Computed values

When CuIn₂PSe₂(100) in I4̄m2 (10.3 Å film) is calculated with HSE06 (remark: doubtful), the calculated electronic band gap is 0.55 eV. We ran r2SCAN on CsPbInCl6 in P312 and found that its volume is 37.1 Å³ per atom. We ran PBEsol on a (10-10) film of Ta2W9Mo (about 8 Å thick ({211} on the underlying cubic axes), with Co for the outermost W) and found that its D(E) averaged from about 0.2 eV below to about 0.2 eV above EF is 1.096 states/eV per atom, its spin polarization around the Fermi energy is 4.42 % and its highest spin magnetic moment among all atomic sites is 0.816 μ_B. When a phosphorus-for-sulfur substitution (PS) in Be₂SSe in P4̄m2 (1 in 16) is calculated with PET-OMat-S (machine-learned potential), the substitution energy is 2.00 eV. We ran HSE06 on S substituting for Sb (site 3 of 3) in InAl5As3Sb3 in P3m1 (1 in 9) and found that its calculated energy of the lowest unoccupied state relative to the highest occupied state is 0.000 eV. We ran r2SCAN on C substituting for N (next to 6 Sc) in Sc6AlN7 in R-3 (1 in 14) and found that its unit-cell parameter a is 8.340 angstrom, its c-axis length is 7.719 angstrom, its mean dopant-site bond length (CN = 6) is 2.259 angstrom and its change in cell volume per atom is 0.879 %. We ran r2SCAN on the (100) surface of Y2Pd2Ga in P4/mbm (11.2 Å film) and found that its WF is 3.19 eV. We ran PBEsol on CaYSe₂F in P4/nmm (remark: without LO-TO splitting) and found that its highest Γ-point phonon frequency is 304 1/cm.